DFT results

Task: estimate the r2SCAN+SOC result for vanadium incorporated on the Cu sublattice (site 2 of 2) in famatinite-type Cu3AsSe4 (doped with 6.67% vanadium).
Answer: density of states within about 0.4 eV of the Fermi level 0.365 states/eV per atom

Q: What does r2SCAN give for CoTeI in Pmmn?
A: The theoretical band gap is 0.0 eV.

Q: What does PBEsol give for the (010) surface of KCNSe in Pbcm (6.7 Å film)?
A: The ionization potential is 5.7 eV.

Q: What does HSE06 give for V2TiO5(001) in Cmcm (4.9 Å thick layer) (remark: doubtful: the result may have an error that comes from the set-up or the analysis)?
A: The largest spin moment on one atom is 1.469 μB.

Task: estimate the PET-OMat-S (machine-learned potential) result for the (110) surface of TlPbBr3 in Cmcm (12.4 Å film).
Answer: surface energy 0.1 J/m²

Task: estimate the PBEsol result for Ti2MnF9 in P-3m1.
Answer: density of states within about 0.4 eV of the Fermi level 0.432 states/eV per atom, spin polarisation near the Fermi level 72.42 %, shear modulus (Hill average) 33.97 GPa, Young's modulus (Hill average) 90.55 GPa, elastic constant C11 134.3 GPa and elastic constant C12 55.66 GPa

Task: estimate the HSE06 result for a film with its surfaces parallel to the (010) planes of SrMg5In6 (t_film ≈ 7 Å, surface ∥ parent {110}_tet).
Answer: theoretical band gap 0.0 eV

Q: What does BEEF-vdW give for a Ga_Pb center in Pb2CdS2Se in I4/mmm (1 out of 10) (remark: doubtful: it includes the strain energy of another functional's geometry)?
A: The substitution energy is 0.8 eV.